Task: estimate the DFT (r2SCAN) result for IrPd2Zn3 (P4/mmm) (remark: metallic, and in good metals electrons carry most of the heat).
Answer: K/G 2.86, longitudinal acoustic velocity 4.69 km s⁻¹, shear wave velocity 2.29 km s⁻¹, vm 2.57 km s⁻¹, Debye temperature 320 K and amorphous limit of the lattice thermal conductivity 0.90 W/mK

Task: estimate the DFT (r2SCAN) result for Ca₂Pt₂In₃Sn (Cm) (remark: metallic, and in good metals electrons carry most of the heat).
Answer: K/G 2.02, longitudinal acoustic velocity 3.87 km s⁻¹, shear wave velocity 2.11 km s⁻¹, vm 2.36 km s⁻¹, Debye temperature 248 K and amorphous limit of the lattice thermal conductivity 0.56 W/mK

Task: estimate the DFT (r2SCAN) result for ScMgRhZn (F4̄3m) (remark: metallic, and in good metals electrons carry most of the heat).
Answer: K/G 2.65, longitudinal acoustic velocity 5.10 km s⁻¹, shear wave velocity 2.56 km s⁻¹, vm 2.87 km s⁻¹, Debye temperature 335 K and amorphous limit of the lattice thermal conductivity 0.88 W/mK

Q: What does DFT (r2SCAN) give for Y₄AgSe₂S (P2/m) (remark: metallic, and in good metals electrons carry most of the heat)?
A: The K/G is 2.17, the longitudinal acoustic velocity is 4.66 km s⁻¹, the shear wave velocity is 2.49 km s⁻¹, the vm is 2.78 km s⁻¹, the Debye temperature is 288 K and the amorphous limit of the lattice thermal conductivity is 0.65 W/mK.